[r²SCAN+U+rVV10] LiTiCl3 (space group R3c): formation energy = -1.93 eV atom⁻¹
[DFT (r2SCAN)] Ca2H(BH4)3 (space group P1): formation energy = -0.39 eV atom⁻¹
[DFT (r2SCAN)] Li3EuCu5 (space group R32): formation energy = -0.03 eV atom⁻¹
[DFT (PBEsol)] Nb4VS8 (space group P63/mmc): formation energy = -1.27 eV atom⁻¹
[DFT (r2SCAN)] NaLaO2 (space group R-3m): formation energy = -2.84 eV atom⁻¹
[DFT (PBE)] NaMnTiI7 (space group Cmc21): formation energy = -0.70 eV atom⁻¹
[DFT (r2SCAN)] MgNiRuGe (space group F-43m): formation energy = -0.21 eV atom⁻¹
[DFT (r2SCAN)] LiOsO2F2 (space group P-421m): formation energy = -1.99 eV atom⁻¹
[DFT (r2SCAN)] CsBi2F7 (space group Fd-3m), spin-restricted: formation energy = -2.68 eV atom⁻¹
[DFT (PBE)] GdRhSi (space group P-6m2): formation energy = -0.91 eV atom⁻¹
[r²SCAN+U] BeMnSiO4 (space group Pc): formation energy = -2.76 eV atom⁻¹
[r²SCAN+rVV10] KCuI2 (space group C2/m): formation energy = -0.79 eV atom⁻¹
[DFT (PBE)] cubic perovskite AgZnF3: formation energy = -1.71 eV atom⁻¹
[DFT (PBE)] ZnHf(BO3)2 (space group R-3): formation energy = -2.50 eV atom⁻¹
[vdW-DF3-opt2] KAgO (space group Cmme): formation energy = -0.85 eV atom⁻¹
[r²SCAN+rVV10] Na3YZnS4 (space group R3m): formation energy = -1.53 eV atom⁻¹
[DFT (r2SCAN)] HfPt5 (space group F-43m): formation energy = -0.56 eV atom⁻¹
[DFT (r2SCAN)] Pd2HgIn (space group Pm-3m): formation energy = -0.40 eV atom⁻¹
[r²SCAN+D4] I2O5 (space group C2/c): formation energy = -0.23 eV atom⁻¹ [measured: I2O5 (P21/c): formation enthalpy = -158.1 kJ/mol (298 K)]
[r²SCAN+rVV10] Tl2EuF8 (space group I4/mmm): formation energy = -2.68 eV atom⁻¹
[DFT (r2SCAN)] YIrSn (space group P-62m), spin-restricted: formation energy = -0.91 eV atom⁻¹
[DFT (r2SCAN)] double perovskite Ca2ScNbO6: formation energy = -3.42 eV atom⁻¹
[DFT (r2SCAN)] Fe2AsSe3 (space group Pm): formation energy = -0.26 eV atom⁻¹
[DFT (r2SCAN)] RbLi2YF6 (space group Pmma): formation energy = -3.58 eV atom⁻¹